DFT results

regular Ge–Ge bond carrying 2 additional H atoms, near the GeO₂/Ge(001) interface (structural model 2), 0.0 angstroms inside the germanium from interface 1
functional: TASK
remark: one site in one model; shallow levels aren't counted; the defect moves or rebonds away from this site
defect charge stable across the Ge bandgap: 0.00 e